First-principles data

| compound | case | method | remark | result |
|---|---|---|---|---|
| Si(100)-(2×1):H with one H on each dimer atom | etch step (*Ge)(*Si)(*SiH)SiF + HF(g) + H2O(g) → (*Si)(*SiH)SiF2 + *GeH + H2O(g) (HF breaking the Si-Ge back bond, with H2O as the proton's relay; Ge in place of one of the site's Si neighbours), surface unit cell of 1.18 nm² | rev-vdW-DF2//r²SCAN+rVV10 | r2SCAN+rVV10 missed its lab check on barriers; a higher saddle may lie on the way; the saddle covers only a later part of the step | intrinsic barrier from the adsorbed state 1.06 eV; apparent activation barrier relative to the separated reactants 0.27 eV |
| OH-terminated amorphous SiO₂ (4.1 OH nm⁻²) | reaction O-H* + InMe3 → O-InMe2* + CH4 (first ligand exchange), 1.45 nm² surface cell | HSE06-D3(BJ)//r²SCAN+rVV10 with a ωB97M-V cluster correction | r2SCAN+rVV10 missed its lab check on barriers; one patch of a glass that a learned potential made | barrier height ΔE‡ referenced to the adsorbed reactant state 0.31 eV; transition state energy ETS referenced to the non-interacting reactants -0.52 eV; reverse barrier from the adsorbed products 1.50 eV |